crystal	symmetry	case	functional	remark	result
the gas-phase protolysis YCl3 + CH3CH(CH3)OH → Y(CH3CH(CH3)O)Cl2 + HCl	-	-	collision-limit rate theory on CCSD(T)//ωB97X-D3(BJ)	the same calculation in ωB97M-V missed its lab check on rates; no saddle was found, and the real rate may be far lower; the pair may be trapped as a complex	upper bound on log10 k_HPL at 100 °C (k in cm³/molecule/s) -13.1; upper bound on log10 k_HPL at 200 °C (k in cm³/molecule/s) -12.5; upper bound on log10 k_HPL at 300 °C (k in cm³/molecule/s) -12.1; upper bound on log10 k_HPL at 400 °C (k in cm³/molecule/s) -11.8
clean silicon (001) 2×1 surface under an equibiaxial in-plane strain of +3.0%	-	neutral In atom on Si's site, 2.51 nm² cell	r2SCAN+rVV10	this method missed its lab check; a bare dimer is flat rather than buckled in some state; a structure isn't fully relaxed; on this stretched face a flat dimer may be lower; the reference has a trapped carrier, so it depends on that one's depth	surface-layer segregation energy, referenced to the ninth layer, negative if favourable -1.63 eV; energy of the atom in the third layer between the dimer rows relative to the ninth layer -0.74 eV; segregation energy from layer 9 to layer 4 (between dimer rows), negative if favorable -0.50 eV; energy of the atom in the sixth layer relative to the ninth layer -0.16 eV
amorphous 1:4:1 indium-gallium-zinc oxide	-	O atom (neighbours Ga at 1.86 Å (which has 5 O), Ga at 1.86 Å (3 O); 3.15 Å from the defect) at an O vacancy (charge 0; the missing O was bonded to 3 Ga; nearest metals Ga at 1.5 Å, Ga at 1.7 Å, Ga at 2.5 Å, Ga at 3.3 Å and Ga at 3.5 Å), 1 eV broadening, energy scale calibrated to ZnO's measured peak	r2SCAN with a full core hole	such values missed their lab check; a learned potential made the glass	O K-edge NEXAFS peak position (5th of 5) 544.8 eV
Au(111) (clean surface)	-	ordered monolayer of the alkyne C6H10 (R-C≡CH → RCC* + ½ H2, R = butyl)	BEEF-vdW on rev-vdW-DF2 geometries	not checked against measurements; without the herringbone reconstruction; a small difference, which magnifies errors	differential reaction energy per molecule from 3.92 to 4.58 molecules/nm² (negative = favorable) 0.5 eV; differential reaction energy per molecule from 4.58 to 5.49 molecules/nm² (negative = favorable) 0.7 eV
amorphous 5:1:6 indium-gallium-zinc oxide	-	Zn atom (bonded to 4 O; 3.08 Å from the defect) at interstitial H (charge -1; as a hydroxyl; nearest metals Ga at 2.4 Å, In at 2.5 Å, Ga at 2.5 Å, Zn at 2.6 Å and Zn at 2.6 Å)	r²SCAN	such values missed their lab check; a learned potential made the glass; it may ionize in a larger cell; metals trap two of the electrons, and in HSE06 such forms are almost never as stable as charge +1; includes a lasting rearrangement of the glass; the sign means little, as η is near 1	C_Q (e²qQ/h) of ⁶⁷Zn 19.7 MHz; quadrupolar asymmetry parameter ηQ 0.95
Ta4N5	I4/m	interstitial Zn	r²SCAN	-	QTAIM atomic charge q(Zn) 1.20 e; Zn site moment, m(Zn) 0 μ_B; relaxation volume ΔV_rel 5.4 Å³; nearest Zn–N separation 2.14 Å
Mg at the Σ5 (210)[001] symmetric tilt grain boundary in bcc W	-	one solute atom per 0.90 nm²	r²SCAN	this method missed its lab check	energy change on moving the solute from a substitutional site in bulk W to the most stable segregation site -0.90 eV
reaction Ni(iPr-dad)2(g) + 2 SiH2Cl2(g) → NiSi2(s) + 2 iPr-dad(g) + 4 HCl(g)	-	iPr-dad: 1,4-diisopropyl-1,4-diazabutadiene	ωB97M-V with measured sublimation enthalpies and rev-vdW-DF2's formation energy of the solid	this method missed its lab check	reaction enthalpy ΔH at T = 298 K 1.98 eV
BN	#216	selenium atom occupying a nitrogen lattice site, in the growth that favours it most, with chemical potentials relative to the elements of -0.11 eV for Se and -2.26 eV for N	r2SCAN with HSE06 band edges	not converged with the cell's size; not checked against measurements	ΔEf(q = +1) with the Fermi energy at the VBM 4.28 eV; formation energy for EF in the middle of the band gap 7.17 eV
MgO	Fm-3m	Ti on Mg's site, charge +1, spin 1/2, about D4h symmetry, nucleus: Ti with 6 O at 2.01 to 2.09 Å, part of the defect and with the most spin	HSE	transition-metal guests' couplings missed their lab check; the orbital term is left out, and may be large	axial component of the ⁴⁷Ti hyperfine tensor, (A∥ − a_iso)/2 17.6 MHz
(101) surface of α-cristobalite SiO2 with a single-silanol density of 4.9 nm⁻²	-	Cl atom (in Cl2H2O2W; bonded to W) of the adsorbed product of the step O-WCl3(OH)* + H2O → O-WCl2(OH)2* + HCl (earlier: WCl5 binds at O-H and loses Cl as HCl, then H2O replaces the grafted group's Cl with OH, releasing HCl), coverage 0.61 per nm²	HSE06 ΔSCF on r2SCAN+rVV10 geometries	its lab check passed, but had no case like this; the product may have lower forms	Cl 2p3/2 binding energy (referenced to the vacuum level of the adsorbate-free surface, calibrated to one measured line) 204.89 eV
Hf(NH3)Cl3(ads) → Hf(NH2)Cl3(ads) + H(ads) on HfN(100) with mixed Hf/N termination	-	-	r2SCAN+rVV10//rev-vdW-DF2	this method puts whole depositions too far uphill	ΔE_rxn (species adsorbed separately) -1.96 eV
SiF3CH3* → SiF2CH3* + F* on Pt(111)	-	-	harmonic transition-state theory on optB88-vdW//rev-vdW-DF2	the same calculation in rev-vdW-DF2 missed its lab check on barriers	log10 kf(200 °C) in s⁻¹ -1.1; log10 kf(300 °C) in s⁻¹ 1.2; log10 kf(400 °C) in s⁻¹ 2.8; lg(k_rev/s⁻¹) at 300 °C, site-normalised, unit coverages 11.6; log10 of the reactive sticking probability at 300 °C -11.0
sapphire (Al2O3)	-	chlorine–lanthanum defect pair (Cl_O–La_Al), charge +1, atom: Cl with 3 Al at 2.14 to 2.24 Å, 1 La at 2.66 Å and 7 O at 2.68 to 2.76 Å, part of the defect	PBEsol ΔSCF on r2SCAN geometries	such values missed their lab check, which had only other elements	ΔEB(Cl 2p) relative to Cl_O (q = +1) -0.38 eV
Mo(110) (clean surface)	-	ordered monolayer of the phosphonic acid C6H2F5O3P (R-PO(OH)2 → RPO3H* + ½ H2, R = pentafluorophenyl), 4.09 molecules per nm², 2 per cell	optB88-vdW on rev-vdW-DF2 geometries	not checked against measurements; noisy by about 0.05 eV	bare-substrate work function 4.85 eV
γ-InSe (R3m) doped with Si on 2% of the In sites (3.4×10²⁰ cm⁻³)	-	bulk layered crystal, periodic array of neutral dopants, site beside 3 Se and 1 In (in its layer's lower half, along z), at the undoped r2SCAN+rVV10 lattice, site symmetry 3m, no spin-orbit coupling	LAK on r2SCAN+rVV10 geometries	the same calculation in HSE06 missed its lab check; another form is close in energy, and other methods may prefer it	optical effective mass along the c axis (undoped host, rigid bands, same electron concentration) 0.295 m₀; optical effective mass normal to c of the undoped host at the same electron density in the rigid-band approximation 0.337 m₀
TiN	#225	C_i migration, at rest C takes a site of N and pushes that atom out	PBEsol on rescaled r2SCAN geometries	not checked against measurements; a lower path may have been missed	migration energy for three-dimensional diffusion excluding zero-point energy 1.53 eV; Em for 3D diffusion (incl. r2SCAN ZPE) 1.50 eV
Al(CH3)3 adsorbed at Al/Ni-terminated NiAl(110) with 1.2 nm⁻² of pre-adsorbed dmap	-	1.64 nm² cell, dmap: 1-dimethylamino-2-propoxide	rev-vdW-DF2	the layer rearranges into a lower form than its reference; the search may have missed a lower arrangement of the layer	net Bader charge of the adsorbate -0.20 e; adsorption-induced work function change 0.37 eV; maximum harmonic vibrational wavenumber of the adsorbate 2990 1/cm
bond-breaking step O3* → O2* + O* on oxygen-precovered ruthenium (10-15), 8.9 O nm⁻²	-	1.35 nm² cell	rev-vdW-DF2	this method missed its lab check on clean surfaces' barriers; an adsorbed state may be short-lived; it may split as it lands; the layer rearranges into a higher form than its reference, and a lower one may exist; the search may have missed a lower arrangement of the layer; the barrier may be far too high, as the top wasn't joined to the reactant; no saddle, as the path falls straight to the products	E_max(proposed path) − E(adsorbed reactant) 0.35 eV
AlOs	#221	calcium atom occupying an osmium lattice site, rich limits set by the pure elements or spontaneous vacancies, ignoring other compounds	r²SCAN	not checked against measurements	Ca impurity formation energy in the Os-rich limit, referenced to bulk Ca 2.35 eV; Ca impurity formation energy in the Al-rich limit, referenced to bulk Ca 1.47 eV
thermal ALD of Rh on Rh(211) using sequential pulses of CpRh(cod), O2 and H2	-	doses: 10 Pa for 2 s then 100 Pa for 10 s then 100 Pa for 10 s, with 5 s purges, cod: 1,5-cyclooctadiene	a mean-field microkinetic model on optB88-vdW//rev-vdW-DF2 (worse than guessing on published processes)	this model missed its lab check; every site acts as a step edge in the model; the precursor already loosens a ligand as it lands; the model has no sink for the precursor's carbon, so any that stays limits growth; saturation is unsure, as dense layers rebuild the surface	onset temperature of the ALD window in a scan from 50 to 400 °C 200 °C
amorphous Ga-Zn oxide (Ga:Zn = 5:1)	-	O atom (bonded to 3 Ga; 3.56 Å from the defect) at interstitial H (charge +1; as a hydroxyl; nearest metals Ga at 2.4 Å, Ga at 2.5 Å, Ga at 2.9 Å, Ga at 3.1 Å and Zn at 3.3 Å)	HSE06 on r2SCAN geometries	such values missed their lab check; a learned potential made the glass	C_Q(¹⁷O) 5.42 MHz
reactant-side complex (gas-phase protolysis, WOF4 + CH3SH → WO(CH3S)F3 + HF)	-	singlet	ωB97M-V//ωB97X-D3(BJ)	not checked against measurements	H(298 K) − ΣH(free reactants, 298 K) -63.8 kJ mol⁻¹
single Zn adatom at a square-microfacet (A-type) step on the Os(0001) surface	-	-	r2SCAN+rVV10	this method missed its lab check on barriers	Ed on the upper terrace (hop mechanism) 0.101 eV; activation energy for adatom hopping along the foot of the step 0.600 eV; step-edge crossing barrier for a downward hop, referenced to the adatom at the upper edge 0.044 eV; EES (hopping), descent saddle relative to terrace saddle -0.011 eV